amorphous In-Zn mixed oxide with a molar In-to-Zn ratio of 1:2, O atom (neighbours Zn at 1.93 Å (which has 4 O), Zn at 2.00 Å (3 O), In at 2.15 Å (5 O), Zn at 2.45 Å (6 O); 2.92 Å from the defect) at interstitial H (charge -1; as H on metal; nearest metals Zn at 1.6 Å, Zn at 1.8 Å, Zn at 2.5 Å, In at 2.9 Å and Zn at 3.3 Å) by HSE06 on r2SCAN geometries (remark: such values missed their lab check; a learned potential made the glass; usually not the lowest form at this charge) → C_Q(¹⁷O) 2.76 MHz, electric field gradient asymmetry parameter 0.28
a-InGaZnO (In:Ga:Zn = 1:1:4), O atom (bonded to 2 In and 2 Zn; 3.44 Å from the defect) at an O vacancy (charge 0; the missing O was bonded to 2 In and 2 Zn; nearest metals In at 1.5 Å, Zn at 1.8 Å, Zn at 2.2 Å, Ga at 3.0 Å and In at 3.1 Å) by r²SCAN (remark: such values missed their lab check; a learned potential made the glass) → C_Q(¹⁷O) -4.11 MHz, electric field gradient asymmetry parameter 0.60
antipolar orthorhombic (Pbca) ZrO2, clamped to the polar phase's (011) plane at -2% biaxial strain, in its own lowest orientation by GGA-PBEsol (remark: not checked against measurements) → calculated band-gap energy 3.81 eV
reaction Al(C2H5)3* → Al(C2H5)2* + C2H5* on Al/Ni-terminated NiAl(110) precovered with 3.0 (EtCp) per nm², slab area 1.64 × 10⁻¹⁴ cm² per cell by harmonic transition-state theory on optB88-vdW//rev-vdW-DF2 (remark: the same calculation in rev-vdW-DF2 missed its lab check on clean surfaces' barriers; it may split as it lands; may be too fast, as any rise to the separated fragments isn't counted) → log₁₀ of the forward rate constant k<sub>f</sub> (s⁻¹) at 200 °C -4.9, log₁₀ of the forward rate constant k<sub>f</sub> (s⁻¹) at 300 °C -2.2, log₁₀ of the forward rate constant k<sub>f</sub> (s⁻¹) at 400 °C -0.3
Zn<sub>2</sub>SnO<sub>4</sub> (P<sub>4122</sub>) with substitutional Sb_Zn on 3.12% of Zn sites, 7.7×10²⁰ /cm³, neutral periodic dopants (4 O neighbours), undoped r2SCAN lattice, 2 site symmetry by r²SCAN (remark: not checked against measurements) → average distance from Sb to its nearest neighbors 2.125 Å, d<sub>min</sub>(Sb–NN) 2.072 Å, maximum nearest-neighbour distance of Sb 2.178 Å, Sb displacement from the substitutional site 0.04 Å, average first-nearest-neighbor (1NN) distance at the host site prior to substitution 1.994 Å, mean lattice strain Δa/a on cell relaxation 0.432 %
reaction Ti(C6H6)2* → Ti(C6H6)* + C6H6* on Si-terminated C54-TiSi2(111) precovered with 1.7 C6H6 per nm², slab area 1.82 × 10⁻¹⁴ cm² per cell by harmonic transition-state theory on RPBE//rev-vdW-DF2 (remark: the path may rise further; only an estimate, as no saddle converged; may be too fast, as any rise to the separated fragments isn't counted; the reactant is unbound in this method, so this means little) → log₁₀ of the forward rate constant k<sub>f</sub> (s⁻¹) at 200 °C 5.5, log₁₀ of the forward rate constant k<sub>f</sub> (s⁻¹) at 300 °C 6.9, log₁₀ of the forward rate constant k<sub>f</sub> (s⁻¹) at 400 °C 7.9
a-InGaZnO<sub>4</sub> (6.9 OH/nm²), band of the O-H stretch of OH bonded to Ga (one mode per cell) at the reacting site before the step O-ZrCl3* + H2O → O-ZrCl2(OH)* + HCl (earlier: ZrCl4 binds at O-H and loses Cl as HCl), computational cell 1.2 nm² in area by rev-vdW-DF2 (remark: one small patch, and a learned potential made the glass; other bonds also changed, which the equation doesn't show) → mean bond distance of the stretching bonds 0.974 Å
a shorted capacitor of wurtzite Al0.67Sc0.33N (0001) between W(110) electrodes, 8 cation planes thick, ordered alloy with zigzag chains of the rarer cation, bcc W strained to fit the film, abrupt single-domain model, polarized from bottom to top, with one N moved from the film's outermost layer into the electrode at the bottom interface, one per 83 Å², neutral cell by LDA on r2SCAN+rVV10 geometries (remark: not checked against measurements) → energy to remove that N from the film and insert it into the electrode 1.60 eV
reaction Ru(cymene)(tmm)* → Ru(CH2C(CH)CH2)(cymene)* + H* on Ru(0001) precovered with 7.5 O per nm², 1.59 nm² cell, cymene: p-cymene, tmm: trimethylenemethane by rev-vdW-DF2 (remark: this method missed its lab check on clean surfaces' barriers; the clean surface's value is doubtful) → transition-state destabilization relative to the clean surface, both energies referenced to the gas (positive = less stable) 0.18 eV
a regular Hf atom (as a self-trapping site) near the interface of HfO2/SiO2 on Si(001), 2.8 Å into the amorphous HfO2 from interface 3, the second interface of SiO2 with HfO2, at a site bonded to 5 O, Fermi level at the VBM of Si by HSE (remark: one site in one model; not checked against measurements) → formation energy relative to the as-built neutral site at charge 0 0.00 eV
single adsorbed silver atom on (111)-oriented aluminum strained 3% in biaxial tension by transition-state theory on RPBE with r2SCAN+rVV10's prefactor (remark: not checked against measurements; the prefactor is assumed, and may be tenfold off) → exchange rate per path with a surface atom at 25 °C 170000 s⁻¹, exchange rate per path with a surface atom at 100 °C 4.3e+06 s⁻¹, exchange rate per path with a surface atom at 250 °C 1.7e+08 s⁻¹, exchange rate per path with a surface atom at 400 °C 1.3e+09 s⁻¹
Ge(110) surface with each topmost Ge atom bonded to one H atom, etch step Cl2(g) → Cl (on a further Ge) + Cl (on the site's own Ge and its neighbour Ge), with the surface's Ge-Ge and Ge-Ge (the named bond) parted (the first reaction of Cl2 near the Ge-Ge chain bond of (*Ge)(*GeH)2GeCl), simulation box with 1.36 nm² in-plane area by r2SCAN+rVV10 → TS bond distance of the Cl–Cl bond cleaved in the reaction 2.34 Å